hexagonal Ba4SrIn6 (space group P-6m2, #187), gallium-on-indium substitution (Ga_In) (10-fold site), 1 in every 18 substituted | GGA-PBEsol | substitutional energy 0.04 eV